Calculated properties

Compound  Symmetry  Case  Theory  Remark  Result
the reaction TaI5* → TaI4* + I* on Si-terminated TaSi2(10-12) precovered with 17.7 Ta per nm²  -  1.53 nm² cell  optB88-vdW//rev-vdW-DF2  the same calculation in rev-vdW-DF2 missed its lab check on clean surfaces' barriers; the layer has a lower arrangement that the search missed; the surface itself rearranges; the clean surface was searched harder than the layer; only an estimate, as no saddle converged; a reactant or product has no intact minimum; the clean surface's value is doubtful  transition-state energy relative to that on the clean surface, both referenced to the gas phase -5.34 eV
the reaction CH2CCHCCH* → CH2CCHCC* + H* on Al/Cu-terminated η2-CuAl(001) (axes b < c < a)  -  -  harmonic transition-state theory on r2SCAN+rVV10//rev-vdW-DF2  the same calculation in rev-vdW-DF2 missed its lab check on barriers  200 °C forward rate constant, log10(k/s⁻¹) 4.7; 300 °C forward rate constant, log10(k/s⁻¹) 6.2; 400 °C forward rate constant, log10(k/s⁻¹) 7.3; log10(k_rev/s⁻¹) at 300 °C, per site at unit coverages 6.2; common logarithm of the reaction probability per molecule striking the surface from the gas at 300 °C 0.0
Hf on Si's site near the interface of SiO2 on the polar faces of 4H-SiC  -  2.5 Å into the amorphous SiO2 from interface 2, the C face, (000-1), of 4H-SiC against SiO2, at a site bonded to 1 C + 3 O  HSE06  one site in one model; a metastable level; includes a wider rearrangement of the stack; its rebonding leaves an atom further out short of a bond; this method missed its lab check  Et − Ev (+1/0), 4H-SiC 1.68 eV; +1/0 transition level below the CBM of 4H-SiC 1.45 eV; thermodynamic charge-state transition energy (+1/0) measured from the valence band top of amorphous SiO2 3.94 eV; depth of the (+1/0) defect level below the conduction band edge of amorphous SiO2 3.53 eV; Et − Ev (0/-1), 4H-SiC 1.32 eV; 0/-1 transition level below the CBM of 4H-SiC 1.81 eV
one S atom on free-standing monolayer h-BN with a 21.8° tilt grain boundary of pentagons and heptagons containing B–B bonds  -  the relaxed defect's two sides differ, and one is called the upper  rev-vdW-DF2 on r2SCAN+rVV10 geometries  r2SCAN+rVV10 missed the one such barrier measured; bonds of the sheet break open; partly strain, at r2SCAN+rVV10's lattice constant  energy of the penetration transition state with respect to the isolated atom 1.07 eV; saddle-point energy for passage through the sheet, relative to the pristine-sheet adatom 2.04 eV
diamond-cubic Ge  Fd-3m  S on Ge's site next to interstitial O, at the measured lattice, charge +1, spin 1/2, about C1 symmetry, nucleus: Ge with 4 Ge at 2.44 to 2.45 Å, 3.94 Å from the atom with the most spin  HSE06  the isotropic part lacks core polarization  isotropic ⁷³Ge hyperfine constant -20.3 MHz; anisotropic ⁷³Ge hyperfine coupling constant b (A∥ = a + 2b) -1.33 MHz
gaseous WBr5  -  name: tungsten pentabromide  binary-encounter-Bethe (BEB) theory on G0W0 levels//ωB97X-D3(BJ)  not checked against measurements  total ionisation cross section σ_ion for 70 eV electrons 26.7 Å²; total ionisation cross section σ_ion for 100 eV electrons 24.9 Å²; total ionisation cross section σ_ion for 200 eV electrons 18.6 Å²; total ionisation cross section σ_ion for 500 eV electrons 10.4 Å²; total ionisation cross section σ_ion for 1000 eV electrons 6.21 Å²
β-phase Si3N4(0001) with surface group densities of 6.0 nm⁻² (NH2) and 6.0 nm⁻² (NH)  -  reaction N-H* + Ni(iPr-amd)2 → N-Ni(iPr-amd)* + HiPr-amd (first ligand exchange; iPr-amd = N,N'-diisopropylacetamidinato), 1.50 nm² cell  transition-state theory on r2SCAN+rVV10  this method missed its lab check on barriers; a higher saddle may lie on the way; a spin crossing wasn't calculated; the products lie above the transition state  common logarithm of the rate constant in s⁻¹ for the adsorbed reactant to cross the barrier at 100 °C 6.1; common logarithm of the rate constant in s⁻¹ for the adsorbed reactant to cross the barrier at 200 °C 7.6; common logarithm of the rate constant in s⁻¹ for the adsorbed reactant to cross the barrier at 300 °C 8.6; common logarithm of the rate constant in s⁻¹ for the adsorbed reactant to cross the barrier at 400 °C 9.3
the reaction HCl* → Cl* + H* on Si-terminated IrSi(011) (axes b < a < c) precovered with 8.9 Cl per nm²  -  1.57 nm² cell  optB88-vdW//rev-vdW-DF2  the same calculation in rev-vdW-DF2 missed its lab check on clean surfaces' barriers  barrier height from the adsorbed reactant to the transition state 0.32 eV; activation energy of the reverse reaction from the separately adsorbed products 0.93 eV; transition-state energy relative to that on the clean surface, both referenced to the gas phase 0.34 eV